DFT results

vapor-phase conversion of RhCl(CO)2 and SiH(CH3)3 into RhH(CO)2 and SiCl(CH3)3 by exchange of ligands by transition-state theory with Eckart tunneling on ωB97M-V//ωB97X-D3(BJ) (remark: not checked against measurements; overstated, as the saddle lies below the reactants) => log₁₀ of the rate coefficient in cm³ molecule⁻¹ s⁻¹ at 100 °C in the high-pressure limit -9.5, log₁₀ of the rate coefficient in cm³ molecule⁻¹ s⁻¹ at 200 °C in the high-pressure limit -9.8, log₁₀ of the rate coefficient in cm³ molecule⁻¹ s⁻¹ at 300 °C in the high-pressure limit -10.5, log₁₀ of the rate coefficient in cm³ molecule⁻¹ s⁻¹ at 400 °C in the high-pressure limit -11.1
Hacac adsorbed on Ni/Si-terminated NiSi(111), Hacac: acetylacetone (enol) by rev-vdW-DF2 => vibrational zero-point energy change accompanying adsorption 0.01 eV, sum of net atomic Bader charges over the adsorbate -2.51 e, change in work function due to adsorption of one adsorbate per 1.16 nm² -0.48 eV, highest-frequency harmonic mode of the adsorbate 3629 cm^-1
BHF2(a) → BF2(a) + H(a) on the Mo(111) facet by r2SCAN+rVV10//rev-vdW-DF2 (remark: not checked against measurements) => reaction energy with each species adsorbed separately -0.18 eV
low-density amorphous InGaZnO4 (4.75 g/cm³), O atom (bonded to 2 In, 1 Ga and 1 Zn; to 2 In and 1 Zn without the defect; 3.03 Å from the defect) at interstitial H (charge -1; as a hydroxyl; nearest metals Zn at 2.4 Å, In at 2.7 Å, Ga at 3.0 Å, Zn at 3.4 Å and Zn at 4.0 Å) by LAK on r2SCAN geometries (remark: such values missed their lab check; a learned potential made the glass; metals trap two of the electrons, and in HSE06 such forms are almost never as stable as charge +1; includes a lasting rearrangement of the glass) => C_Q (e²qQ/h) of ¹⁷O 3.34 MHz
N on O's site in amorphous In-Ga oxide (In:Ga = 1:1), at an O site originally bonded to Ga at 1.83 Å, In at 2.11 Å, In at 2.16 Å, Fermi level at the conduction band minimum, against ½N2 and ½O2 by HISS (remark: a learned potential made the glass; not checked against measurements, and a related check on crystals missed; a single hole may be bound too weakly; one site in one model) => formation energy in charge state 0 4.65 eV
Si–Br cleavage through HF-assisted water attack on SiH3-Br in aqueous solution, associative pathway, 3 additional explicit waters, etchant concentration 1 mol/L by ωB97M-V/C-PCM//B3LYP-D4 (remark: this method missed its lab check) => ΔGRC relative to isolated reactants (T = 25 °C) 29.8 kJ/mol, ΔG(INT) vs. separated reactants (adduct, 25 °C) 13.5 kJ/mol, free energy of the second transition state (Si–Br bond breaking and 2 hydrogen transfers) with respect to the isolated reactants at 25 °C 19.0 kJ/mol, free energy of the product complex with respect to the isolated reactants at 25 °C -7.2 kJ/mol
gaseous Ti(OMe)4, name: tetramethoxotitanium by ωB97X-D3(BJ) => E_ZPE 4.557 eV
amorphous In-Zn oxide (In:Zn = 1:1), O atom (bonded to 2 In and 2 Zn at 2.02 to 2.20 Å) (the higher in coupling of 2 such), defect-free, quenched sample 1 by LAK on r2SCAN geometries (remark: such values missed their lab check; a learned potential made the glass) => C_Q (e²qQ/h) of ¹⁷O -2.16 MHz
Ti_Al at the Σ3 (112)[1-10] STGB in CsCl-type RhAl, 1 solute atom per 0.87 nm² by r²SCAN (remark: not checked against measurements) => ΔW_sep per solute atom (Rice-Wang), solute at the most stable site of either fracture surface, negative for embrittlement -0.20 eV, W_sep(segregated) − W_sep(clean), solute at the lowest-energy site on either fracture surface -0.04 J m⁻², free-surface segregation energy ΔE_seg^FS in RhAl, relative to the solute on a substitutional bulk site, for the most stable site on either fracture surface (negative = segregation favored) -0.42 eV
low-cristobalite SiO2 (101) facet terminated by single silanols at 4.9/nm², Al atom (in C2H6AlO; bonded to O and C, and to 2 O of the surface) of the adsorbed product of the step O-AlEt2* + H2O → O-AlEt(OH)* + C2H6 (earlier: AlEt3 monomer binds at O-H and loses Et as C2H6), adsorbed at an areal density of 0.61/nm² by r2SCAN on r2SCAN+rVV10 geometries (remark: the product may have lower forms) => ground-state Bader charge of Al 2.42 e, Al Bader charge (core-hole state, incl. hole charge) 2.73 e, adsorbate's uptake of Bader electrons in response to core ionisation (overstates the charge transfer) 0.24
aqueous species PtCl(H2O)3⁺, square planar, S = 0 by B3LYP-D4/C-PCM with 12 explicit outer waters => d_avg(Pt–Cl) 2.316 Å, average Pt–OH₂ bond length 2.056 Å, H-bond count with outer waters (solute as donor) 6, number of hydrogen bonds accepted from outer-sphere water molecules 3
Ti5Si3 (pentatitanium trisilicide) [P6_3/mcm, hexagonal], V_TiV_Si by r²SCAN (remark: this method missed its lab check on diffusion in compounds; uses lower magnetic states in which it wasn't relaxed) => migration barrier in the basal plane 2.02 eV, activation energy for diffusion in the basal plane (formation + migration), stoichiometric crystal at 300 °C 6.36 eV, c-axis migration barrier 1.16 eV, c-axis diffusion activation energy Q, E_f + Em, stoichiometric composition at 300 °C 5.50 eV
reaction Hf(N(CH3)2)(NH2)* → Hf(N(CH3)2)* + NH2* on Hf/N-terminated HfN(100) by r2SCAN+rVV10//rev-vdW-DF2 (remark: this method puts whole depositions too far uphill; the program warned about an electronic state) => reaction energy with each species adsorbed separately 1.34 eV
N at the coincidence interface of Ru(0001) with N-terminated WC-type TaN(0001), one solute atom per 1.01 nm², matched at 16:13 surface cells, rotated by 13.9°, TaN strained by 2.2% and 2.2% by RPBE (remark: the same calculation in r2SCAN missed its lab check; an idealized interface, with no sites tried inside the TaN; the fracture surfaces are metastable) => effect of solute on work of separation, per solute atom, Rice-Wang (positive = cohesion-enhancing, negative = embrittling), TaN-side fracture surface carrying the solute -0.21 eV
Nb,N-codoped polar orthorhombic ZrO2 (Pca2₁) with Nb on 6.25% of cation sites and N on 3.12% of anion sites, zero external stress, one Zr30Nb2O62N2 SQS supercell, one domain, index 1 for the long axis and 3 for the polar axis, pointing along P relative to fluorite by HSE (remark: not checked against measurements) => C11 332 GPa, C22 400 GPa, C33 400 GPa, C23 129 GPa, C13 93 GPa, C12 121 GPa
Ru single atom + V_S(top) + V_S(bottom), same column, in free-standing 1H-TaS2 monolayer by rev-vdW-DF2 (remark: not checked against measurements) => penetration barrier through the sheet from the landing site 2.09 eV